## hexagonal lanthanum(III) bromide(112̄0), Br-terminated, with Br beneath
r2SCAN+rVV10 results
energy of filled surface states above the top of the valence band: 0.13 eV
direction-averaged surface stress (tensile positive): 0.6 N/m

## orthorhombic SrErCuS₃(001) [#63], terminated by a half layer of SrCuS, with S beneath
r²SCAN results
remark: 4f levels left out
energy of filled surface states above the top of the valence band: 0.42 eV
direction-averaged surface stress (tensile positive): -0.2 N/m

## NaYTiO4 [Pbcm], (211) surface, ending in Na2O over 2 O
r²SCAN results
energy of filled surface states above the top of the valence band: 0.25 eV
direction-averaged surface stress (tensile positive): 1.4 N/m

## double perovskite Sr₂CaTeO₆(010), O-terminated, with O and SrO beneath
r²SCAN results
energy of filled surface states above the top of the valence band: 0.65 eV
unoccupied surface-state depth (Ec − Ess): 0.62 eV
direction-averaged surface stress (tensile positive): -0.6 N/m